DFT results

## TiSi2-type Al2Ru, (100) in-plane biaxial strain of -1%
r²SCAN+SOC results
volume: 13.5 A^3/atom

## Al4P3As (Amm2), -1.5% biaxial strain in the (010) plane
WC results
calculated lowest direct bandgap: 1.114 eV